With TASK on r2SCAN geometries, we obtain for InGaZnO4 (R3m) with [Y_In] = 7.7×10²⁰ cm⁻³ (6.25% of all In sites) (crystal with Ga and Zn in separate layers, periodic array of neutral dopants, at the undoped r2SCAN lattice, no spin-orbit coupling) (remark: not checked against measurements) a number of free carriers per dopant atom in the host bands of 0.00.
Calculations on In-site-doped In2O3 (Ia-3) with [Y]/([Y] + [In]) = 1.56% (4.8×10²⁰ cm⁻³) (periodic array of neutral dopants, site beside 6 O, at the undoped r2SCAN lattice, site symmetry 2, no spin-orbit coupling) with DFT (r2SCAN) (remark: not checked against measurements; another form is close in energy, and other methods may prefer it) yield a number of free carriers per dopant atom in the host bands of 0.00.
With DFT (r2SCAN), we obtain for Zn2SnO4 (P4122) with Mo on 6.25% of the Sn sites (7.7×10²⁰ cm⁻³) (periodic array of neutral dopants, at the undoped r2SCAN lattice, no spin-orbit coupling) (remark: not checked against measurements; one dopant per cell can't show mixed charge states) a number of free carriers per dopant atom in the host bands of 0.00.
With TASK on r2SCAN geometries, we obtain for 4H-SiC:Te (P63mc, 1.56% of C sites, [Te] = 7.6×10²⁰ cm⁻³) (periodic array of neutral dopants, site beside 4 Si (hexagonal), at the undoped r2SCAN lattice, site symmetry m, no spin-orbit coupling) (remark: not checked against measurements; another form is close in energy, and other methods may prefer it; one dopant per cell can't show mixed charge states) a number of free carriers per dopant atom in the host bands of 0.00.
With TASK on r2SCAN geometries, we obtain for Mo-doped MgZnO2 (Pmc2₁), 12.5% Mo_Zn, 2.6×10²¹ cm⁻³ (ordered alloy, periodic array of neutral dopants, at the undoped r2SCAN lattice, site symmetry m, no spin-orbit coupling) (remark: not checked against measurements; the host is distorted throughout the cell; another form is close in energy, and other methods may prefer it; one dopant per cell can't show mixed charge states) a number of free carriers per dopant atom in the host bands of 0.00.
With DFT (r2SCAN), we obtain for Zn2SnO4 (P4122) with Ti on 25% of the Sn sites (3.1×10²¹ cm⁻³) (periodic array of neutral dopants, at the undoped r2SCAN lattice, no spin-orbit coupling) (remark: not checked against measurements) a number of free carriers per dopant atom in the host bands of 0.00.
Calculations on 2H-MoSe2 (P63/mmc) with Si on 2.08% of the Se sites (6.7×10²⁰ cm⁻³) (bulk layered crystal, periodic array of neutral dopants, at the undoped r2SCAN+rVV10 lattice, no spin-orbit coupling) with r2SCAN on r2SCAN+rVV10 geometries (remark: not checked against measurements; one dopant per cell can't show mixed charge states) yield a number of free carriers per dopant atom in the host bands of 0.00.
With TASK on r2SCAN geometries, we obtain for heavily doped AlSb (F-43m) with 3.12% substitution of Sb by O ([O] = 5.4×10²⁰ cm⁻³) (periodic array of neutral dopants, at the undoped r2SCAN+rVV10 lattice, site symmetry 3m, no spin-orbit coupling) (remark: not checked against measurements; one dopant per cell can't show mixed charge states) a number of free carriers per dopant atom in the host bands of 0.00.
Calculations on P63mc GaN containing 2.7×10²¹ cm⁻³ of Ca_Ga substitutional defects (6.25% of Ga sites) (periodic array of neutral dopants, at the undoped r2SCAN lattice, no spin-orbit coupling) with DFT (r2SCAN) (remark: not checked against measurements; one dopant per cell can't show mixed charge states) yield a number of free carriers per dopant atom in the host bands of 0.00.
With LAK on r2SCAN geometries, we obtain for Zn2SnO4 (P4122) with 25% of the Sn sites occupied by Ge (3.1×10²¹ cm⁻³) (periodic array of neutral dopants, at the undoped r2SCAN lattice, no spin-orbit coupling) (remark: not checked against measurements) a number of free carriers per dopant atom in the host bands of 0.00.
With DFT (r2SCAN), we obtain for GaN (space group P6_3mc) doped with 6.1×10²⁰ cm⁻³ of Y replacing 1.39% of the Ga atoms (periodic array of neutral dopants, at the undoped r2SCAN lattice, no spin-orbit coupling) (remark: not checked against measurements) a number of free carriers per dopant atom in the host bands of 0.00.
With HSE06 on r2SCAN geometries, we obtain for antimony-doped α-Ga2O3 (R-3c), 3.12% Ga-site substitution, 1.3×10²¹ cm⁻³ (periodic array of neutral dopants, at the undoped r2SCAN lattice, no spin-orbit coupling) (remark: not checked against measurements; one dopant per cell can't show mixed charge states) a number of free carriers per dopant atom in the host bands of 0.00.